Calculations on triclinic LaVN3 (space group #1) with HSE06 yield a computed smallest direct band-gap energy Eg,dir of 2.01 eV.
Calculations on pyrite-type PtAs2(100) deposited on rock-salt KF(100) with r2SCAN+rVV10 yield an ideal work of separation of 0.227 J m⁻², a closest atomic contact across the interface of 3.41 Å and a potential step due to the interface dipole of 0.488 eV.
With r2SCAN+rVV10, we obtain for β′-NbRu(101) deposited on trigonal SrMg2As2(0001), coincidence cell 2 (remark: this method failed a lab check: work of separation) an ideal work of separation of 1.77 J m⁻².
With r2SCAN+rVV10, we obtain for Au(111) in contact with rutile-structured SnO2(100) an interface spacing of 2.07 Å.
Calculations on MgCl2 on phosphorene with r2SCAN+rVV10 with HSE06 band edges yield a CBM of MgCl2 relative to phosphorene of 2.05 eV.
With r2SCAN+rVV10, we obtain for Cmce Ga(001) on Fm-3m Al(111) an ideal work of separation of 1.46 J m⁻², a closest atomic contact across the interface of 2.57 Å and a contact potential Vc of 0.110 eV.
With r2SCAN+rVV10, we obtain for F-43m AlP(100) on R-3m CdCN2(01-12) an ideal work of separation of 1.17 J m⁻², a closest atomic contact across the interface of 1.89 Å and a potential step due to the interface dipole of 0.850 eV.
Calculations on fcc Ag(110) deposited on Heusler Co2MnSn(110) with r2SCAN+rVV10 yield an ideal work of separation of 2.39 J m⁻², a closest atomic contact across the interface of 2.59 Å and a contact potential Vc of -0.411 eV.
With r2SCAN+rVV10, we obtain for Fm-3m Rb2Se(111) on P63/mmc Sc2O2S(0001) an ideal work of separation of 0.204 J m⁻², a closest atomic contact across the interface of 3.10 Å and a potential step due to the interface dipole of -0.514 eV.
Calculations on tetragonal Sn(101) deposited on cubic Ca(111) with r2SCAN+rVV10 yield an ideal work of separation of 1.74 J m⁻², a closest atomic contact across the interface of 3.10 Å and a contact potential Vc of 0.982 eV.
With r2SCAN+rVV10, we obtain for cubic MgPd(100) deposited on fcc Cu(100), coincidence cell 4 an ideal work of separation of 3.04 J m⁻², a closest atomic contact across the interface of 2.37 Å and a contact potential Vc of -0.174 eV.
Calculations on Rh(111) on NaTaO3(001) (orthorhombic perovskite structure) with r2SCAN+rVV10 (remark: this method failed a lab check: a work of adhesion's change between two substrates) yield an ideal work of separation of 1.16 J m⁻², a Wad (capped at 2γ_metal) of 1.16 J m⁻² and a Young contact angle θY of 125 °.
Calculations on the cubic Li2AgSb(110)/cubic Ge(110) interface with r2SCAN+rVV10 with HSE06 band edges yield a VBM of Li2AgSb relative to Ge of 0.263 eV and a CBM of Li2AgSb relative to Ge of 0.257 eV.
Calculations on orthorhombic Sr2Ge(001) deposited on cubic SrO(100) with r2SCAN+rVV10 yield an ideal work of separation of 0.507 J m⁻², a closest atomic contact across the interface of 2.57 Å and a potential step due to the interface dipole of 1.44 eV.
With r2SCAN+rVV10, we obtain for rhombohedral LaCuO2(01-12) deposited on hexagonal YCuO2(11-20) an ideal work of separation of 1.40 J m⁻², a closest atomic contact across the interface of 2.23 Å and a potential step due to the interface dipole of 0.0914 eV.
With r2SCAN+rVV10, we obtain for MoSi2-type TaNi2(112) deposited on tetragonal CrO2(100), coincidence cell 2 an ideal work of separation of 3.82 J m⁻², a closest atomic contact across the interface of 1.87 Å and a contact potential Vc of -2.62 eV.
Calculations on a Bi3Pt gate on a-SiO2 with r²SCAN (remark: a learned potential made the glass) yield a gate electrode EWF of 3.97 eV, a work function Φ of the detached electrode of 3.99 eV and an unrelaxed W_sep of 0.036 J m⁻².
Calculations on rhombohedral TlSbTe2(0001) deposited on rhombohedral Bi2Te2S(0001) with r2SCAN+rVV10 yield an ideal work of separation of 0.312 J m⁻², a closest atomic contact across the interface of 3.49 Å and a potential step due to the interface dipole of -0.544 eV.
With r2SCAN+rVV10, we obtain for orthorhombic CuTe(001) deposited on rhombohedral GeTe(11-20) (remark: this method failed a lab check: work of separation) an ideal work of separation of 0.277 J m⁻².
Calculations on Fm-3m NaCl(100) on P63/mmc CaIn2P2(10-12) with r2SCAN+rVV10 with HSE06 band edges yield a VBM of NaCl relative to CaIn2P2 of -4.42 eV and a CBM of NaCl relative to CaIn2P2 of 1.12 eV.
Calculations on the hexagonal WSe2(0001)/hexagonal K3As(0001) interface with r2SCAN+rVV10 with HSE06 band edges yield a VBM of WSe2 relative to K3As of -0.883 eV and a CBM of WSe2 relative to K3As of -0.197 eV.
With r2SCAN+rVV10, we obtain for cubic MgAu(110) deposited on orthorhombic NaAlF4(010) a closest atomic contact across the interface of 2.35 Å and a potential step due to the interface dipole of 1.79 eV.
With r2SCAN+rVV10, we obtain for trigonal Te(10-10) deposited on rhombohedral InGaZnO4(11-20) an ideal work of separation of 0.451 J m⁻², a closest atomic contact across the interface of 2.30 Å and a potential step due to the interface dipole of -0.414 eV.
Calculations on cubic SiGe(110) deposited on orthorhombic SiS2(100), coincidence cell 2 with r2SCAN+rVV10 yield an ideal work of separation of 0.106 J m⁻², a closest atomic contact across the interface of 2.51 Å and a potential step due to the interface dipole of 0.782 eV.